Computed values

Within r²SCAN+rVV10, a free-standing (001) film of 2 cation layers cut from tetragonal (P42/nmc) ZrO2 (indexed on a 3.6 × 3.6 × 5.2 Å cell, with 2 H2O taken up on each face per 26 Å² cell) (remark: not checked against measurements; the film left that phase as it relaxed, and what it became depends on the search) is found to have an average cation Bader charge in cation layer 1 from the surface (averaged over both surfaces) of 2.71 e.

Ru on Hf's site in monoclinic HfO2 (P21/c) (charge +2, spin 1, about C1 symmetry, nucleus: O with 1 Ru at 1.85 Å and 2 Hf at 2.25 to 2.26 Å, 1.85 Å from the atom with the most spin) was studied in PBEsol on HSE06 geometries, where its isotropic part of the ¹⁷O hyperfine tensor equals -5.61 MHz, its uniaxial hyperfine constant b of the oxygen-17 nucleus (A∥ = a + 2b) equals -10.5 MHz, its ¹⁷O nuclear quadrupole coupling e²Qq/h equals -4.90 MHz and its local spin population from Voronoi analysis equals 0.183 electrons.

Within transition-state theory on r²SCAN+rVV10, the reaction Sn (second layer) + Si (top layer) → Sn (top layer) + Si (second layer) (direct exchange between the top two layers; the two bonded atoms swap places directly, with no adatom or vacancy to help) on clean Si(001)-(2×1) surface, εxx = εyy = +1.5% (2.44 nm² surface cell) (remark: not checked against measurements; a bare dimer is flat rather than buckled in some state; on this stretched face a flat dimer may be lower) is found to have a log10[k(400 °C)/s⁻¹] of 3.7, a log10[k(600 °C)/s⁻¹] of 5.9, a log10[k(800 °C)/s⁻¹] of 7.2 and a log10[k(1000 °C)/s⁻¹] of 8.2.

Within optB88-vdW//rev-vdW-DF2, the reaction WOI* → WI* + O* on Si-terminated tetragonal WSi2(112) (remark: this method puts whole depositions too far uphill; the surface itself rearranges) is found to have a reaction energy for separately adsorbed reactants and products of 0.05 eV.

An O atom (bonded to 2 In and 1 Ga; 3.00 Å from the defect) at interstitial H (charge +1; as a hydroxyl; nearest metals Zn at 2.5 Å, In at 2.6 Å, In at 2.9 Å, In at 3.1 Å and Ga at 3.2 Å) in a-InGaZnO (In:Ga:Zn = 4:2:3) was studied in LAK on r²SCAN geometries (remark: such values missed their lab check; a learned potential made the glass), where its electric quadrupole coupling constant C_Q of the O-17 nucleus equals 3.69 MHz.

Within PBE0-D4//rev-vdW-DF2, the sublimation 1/2 Ag2(C10H19N2)2(s) → AgC10H19N2(g) (C10H19N2 has SMILES CC(C)(C)N=C1CCC(C)(C)[N-]1) (molecular crystal, space group P21/c, Z = 2 in the primitive cell) (remark: the same calculation in rev-vdW-DF2 missed its lab check on differences between like compounds) is found to have a static-lattice sublimation energy of 243.9 kJ/mol and a subl. enthalpy (298 K, ΔE_static − 2RT approximation) of 238.9 kJ/mol.

An Al vacancy defect in Ru2Al3 (I4/mmm, No. 139) was studied in RPBE (remark: the same calculation in r2SCAN missed its lab check on diffusion in compounds; uses lower magnetic states in which it wasn't relaxed), where its basal-plane migration energy equals 0.78 eV and its activation enthalpy of diffusion perpendicular to c, ΔHf + ΔHm, at stoichiometry and 300 °C equals 2.79 eV.

Within r²SCAN+rVV10, one Ta atom on free-standing monolayer InSe with one Se vacancy in the upper face (where it lands from above) (remark: this method missed its lab check) is found to have a z − z_mid, with z_mid the mid-plane of the sheet of 3.04 angstrom.

Within LAK on r²SCAN geometries, an O atom (bonded to 3 Ga; 2.91 Å from the defect) at an O vacancy (charge +2; the missing O was bonded to 3 Ga; nearest metals Ga at 2.1 Å, Ga at 2.6 Å, Ga at 2.7 Å, Ga at 3.1 Å and Ga at 3.4 Å) in amorphous oxide of In and Ga in the atomic ratio 1:5 (remark: such values missed their lab check; a learned potential made the glass; includes a lasting rearrangement of the glass) is found to have an electric quadrupole coupling constant C_Q of the O-17 nucleus of 6.44 MHz.

Within r²SCAN+rVV10//rev-vdW-DF2, the reaction RuCp(CO)2* → RuCp(CO)* + CO* on Ru(0001) (remark: this method puts whole depositions too far uphill) is found to have a reaction energy for separately adsorbed reactants and products of -0.04 eV.

Within LAK on r²SCAN geometries, an In atom (bonded to 5 O; 2.67 Å from the defect) at interstitial H (charge +1; as a hydroxyl; nearest metals Ga at 2.4 Å, Ga at 2.5 Å, In at 2.7 Å, Ga at 2.8 Å and In at 3.5 Å) in a-InGaZnO4 (low density, 5.53 g/cc) (remark: such values missed their lab check, which had only other elements; a learned potential made the glass) is found to have a C_Q (e²qQ/h) of ¹¹⁵In of 280 MHz.

An In atom (bonded to 5 O; 3.21 Å from the defect) at interstitial H (charge -1; as a hydroxyl; nearest metals In at 2.6 Å, In at 2.6 Å, In at 3.2 Å, Ga at 3.3 Å and Zn at 3.7 Å) in a-InGaZnO (In:Ga:Zn = 3:1:1) was studied in LAK on r²SCAN geometries (remark: such values missed their lab check, which had only other elements; a learned potential made the glass; metals trap two of the electrons, and in HSE06 such forms are almost never as stable as charge +1), where its C_Q (e²qQ/h) of ¹¹⁵In equals 327 MHz.

the elementary step CH2CH* + O* → CH2C* + OH* on Ir(211) was studied in optB88-vdW//rev-vdW-DF2 (remark: the same calculation in rev-vdW-DF2 missed its lab check), where its activation barrier with respect to the separately adsorbed reactants equals 1.71 eV.

Within transition-state theory on optB88-vdW//r²SCAN+rVV10, the reaction HCOOH → O2CH* + H* (by O-H scission) on bare Mo(110) slab (1.12 nm² supercell, gas pressure 10 Pa) (remark: r2SCAN+rVV10 missed its lab check on sticking probabilities; with estimated vibrations) is found to have a log10 k_fwd (k_fwd in s⁻¹, adsorbed reactant) at 250 °C of 8.2.

the gas-phase reaction SiH3Me + NH3 → SiH2Me(NH2) + H2 was studied in transition-state theory on PBE0-D3(BJ) (remark: not checked against measurements; the barrier from the reactants' complex may be much higher), where its log10 k_eff (s⁻¹) per molecule at 100 Pa co-reactant pressure and 200 °C equals -13.9, its log10 k_eff (s⁻¹) per molecule at 100 Pa co-reactant pressure and 300 °C equals -10.9 and its log10 k_eff (s⁻¹) per molecule at 100 Pa co-reactant pressure and 400 °C equals -8.8.

A Ge dopant on an As site in AlAs was studied in DD-RSH-CAM (remark: this method missed its lab check on levels), where its emission FWHM at room temperature for electron capture in charge state 0 equals 0.34 eV.